Simulation summary

| Crystal | Space group | Method | Formation energy per atom [eV atom⁻¹] |
|---|---|---|---|
| AlV5C2 | Immm | r²SCAN | -0.44 |